First-principles data

We ran RPBE on the (010) surface of Ba2LaYPd4 in P2/c and found that its RPBE ΔE_ads(*H) is -0.29 eV, its RPBE ΔE_ads(*O) is -0.71 eV and its difference in energy of adsorption (H minus O) at the GGA-RPBE level is 0.42 eV.

We ran RPBE on the (001) face of Sc3Mn18Sn19 in Cm, #8 and found that its RPBE ΔE_ads(*H) is 0.54 eV, its RPBE ΔE_ads(*Cl) is -0.17 eV and its difference in energy of adsorption (H minus Cl) at the GGA-RPBE level is 0.72 eV.